| compound | case | method | remark | E_seg at the most stable segregation site, relative to a substitutional site in bulk CoSi (negative if bound) [eV] |
|---|---|---|---|---|
| Si replacing Co at the coincidence-site interface joining the (001) face of B20 CoSi to the Ta-terminated (0001) face of WC-structured TaN | antisite areal density 1/1.54 nm⁻², 8:21 coincidence-site supercell, twisted by 0°, with -0.5% and -1.5% strain on TaN | PBEsol | not checked against measurements; an idealized interface, with no sites tried inside the TaN; the interface was relaxed in a higher electronic state | -1.62 |